At the PBE level, orthorhombic SrPbSn2O6 in Pmn21, No. 31 shows a volume of 13.9 Å³/atom.

At the PBEsol level, hexagonal Ni3Sb in P63/mmc, No. 194 ((0001) in-plane biaxial strain of +1.5%) (remark: without LO-TO splitting) shows a highest zone-center phonon frequency of 270 cm-1.

According to r2SCAN, LiBaLaTeO6 in F-43m (remark: doubtful) has a hole mass (harmonic mean over directions) of 1.309 m_e.

At the LDA level, tetragonal NaLaTi2O6 in P4/mmm, No. 123 shows a formation energy of -3.46 eV/atom.